Simulation summary

Task: estimate the r2SCAN+rVV10 result for a sheet of Pb2Bi2S5 (two layers, parallel, S over a deeper S).
Answer: adhesion energy between the two layers 0.275 J/m^2